otherwise H-covered Si(001)-2×1, band of the Si-H stretch of SiH bonded to Ge and two Si (one mode per cell) at the reacting site after the step SiH4(g) → SiH3* + H* (at the two atoms of one dimer (bare Si and bare Ge)), 2.4 nm² cell by rev-vdW-DF2 (remark: the product may have lower forms) => average length of the bonds undergoing the stretching vibration 1.506 angstrom
low-cristobalite SiO2(101) (NH2 coverage: 4.9 nm⁻²), band of the antisymmetric Hf-Cl stretch of Cl bonded to Hf (one mode per cell) at the reacting site after the step N-H* + HfCl4 → N-HfCl3* + HCl, A_cell = 1.6 nm² by rev-vdW-DF2 (remark: one of several forms of this termination; the product may have lower forms) => average length of the bonds undergoing the stretching vibration 2.420 angstrom